First-principles data

- (001)-oriented tetragonal RbIr$_{2}$Si$_{2}$ surface in I4/mmm, No. 139, another cut: DFT-r2SCAN γ$_{surf}$ 0.57 J/m²
- (331)-oriented cubic AuGa$_{2}$ surface in Fm$\bar{3}$m, No. 225: DFT-PBE γ$_{surf}$ 0.63 J/m²
- (11$\bar{1}$)-oriented monoclinic TlBiCl$_{6}$ surface in C2/m, No. 12: vdW-DF3-opt2 (remark: perhaps lowered by a distortion) γ$_{surf}$ 0.22 J/m²
- (10$\bar{1}$3)-oriented trigonal BiCuTe$_{2}$ surface in P3m1, No. 156: r2SCAN+rVV10 γ$_{surf}$ 0.36 J/m²
- Ba3Cu6Sn2Sb4 in I4/mmm, (001) surface: DFT-r2SCAN γ$_{surf}$ 0.65 J/m²
- (112)-oriented CuAl2-type TiN$_{2}$ surface: DFT-PBE γ$_{surf}$ 1.76 J/m²
- (001)-oriented tetragonal BaMgGe surface in P4/nmm, No. 129: DFT-r2SCAN γ$_{surf}$ 0.29 J/m²
- (100)-oriented cubic LuZr$_{3}$ surface in Pm$\bar{3}$m, No. 221: DFT-PBE γ$_{surf}$ 1.28 J/m²
- (001)-oriented tetragonal LaIrGe surface in P4/nmm, No. 129: r2SCAN+rVV10 γ$_{surf}$ 0.56 J/m²
- (10$\bar{1}$0)-oriented hexagonal La$_{3}$Mg$_{3}$Ni$_{2}$Au surface in P$\bar{6}$2m, No. 189, no spin: DFT-r2SCAN γ$_{surf}$ 0.89 J/m²
- Y3In5 in Cmcm, (001) surface: DFT-PBE γ$_{surf}$ 0.93 J/m²
- (0001)-oriented rhombohedral Rb$_{3}$Ba$_{5}$Au$_{10}$Sn$_{2}$ surface in R$\bar{3}$m, No. 166: DFT-PBE γ$_{surf}$ 0.06 J/m²
- (0001)-oriented rhombohedral CsLaSe$_{2}$ surface in R$\bar{3}$m, No. 166: r2SCAN+rVV10 γ$_{surf}$ 0.48 J/m²
- (110)-oriented zincblende GeSi surface: r2SCAN+rVV10 γ$_{surf}$ 1.58 J/m²
- (001)-oriented tetragonal Pt$_{5}$SbP surface in P4/mmm, No. 123: DFT-r2SCAN γ$_{surf}$ 0.54 J/m²
- (310)-oriented rutile SnO$_{2}$ surface: DFT-r2SCAN γ$_{surf}$ 1.64 J/m²
- (001)-oriented monoclinic Ba$_{4}$Pd$_{11}$Cd$_{2}$H$_{2}$ surface in C2/m, No. 12: DFT-r2SCAN γ$_{surf}$ 0.36 J/m²
- B2 ZrRu in Pm-3m, (211) surface: r2SCAN+rVV10 γ$_{surf}$ 2.72 J/m²
- Mg3Ti2O5 in R-3m, (01-18) surface: DFT-r2SCAN (remark: may be polar) γ$_{surf}$ 1.61 J/m²
- (0001)-oriented trigonal Hg$_{3}$Te$_{2}$ surface in P$\bar{3}$m1, No. 164: DFT-r2SCAN γ$_{surf}$ 0.06 J/m²
- (20$\bar{2}$1)-oriented hexagonal BaZnGe surface in P$\bar{6}$m2, No. 187: DFT-PBE γ$_{surf}$ 0.68 J/m²
- (111)-oriented CsCl-type NaF surface: DFT-r2SCAN γ$_{surf}$ 0.49 J/m²
- CaNiGe in Pnma, (101) surface, no spin: r2SCAN+rVV10 γ$_{surf}$ 0.84 J/m²
- (100)-oriented triclinic PtSi$_{51}$ surface in P1, No. 1: DFT-r2SCAN γ$_{surf}$ 1.56 J/m²
- (010)-oriented orthorhombic NaHgPO$_{4}$ surface in Cmcm, No. 63: DFT-r2SCAN γ$_{surf}$ 0.35 J/m²
- (211)-oriented cubic Ba$_{2}$PdAg surface in Fm$\bar{3}$m, No. 225: r2SCAN+rVV10 γ$_{surf}$ 0.62 J/m²
- (111)-oriented orthorhombic ThScGe$_{4}$ surface in Amm2, No. 38: DFT-r2SCAN γ$_{surf}$ 0.95 J/m²
- K3Al2As3 in F-43m, (100) surface, another cut: r2SCAN+rVV10 γ$_{surf}$ 0.37 J/m²
- (20$\bar{1}$)-oriented monoclinic Cu$_{2}$SnO$_{3}$ surface in C2/m, No. 12: DFT-r2SCAN (remark: perhaps lowered by a distortion) γ$_{surf}$ 0.66 J/m²
- Pd8P in Pnma, (010) surface: DFT-r2SCAN γ$_{surf}$ 1.53 J/m²
- Ba2InSbSe5 in Cmc21, (010) surface: r2SCAN+rVV10 γ$_{surf}$ 0.61 J/m²
- (001)-oriented orthorhombic BaZrPt$_{2}$ surface in Pmmn, No. 59: r2SCAN+rVV10 γ$_{surf}$ 0.34 J/m²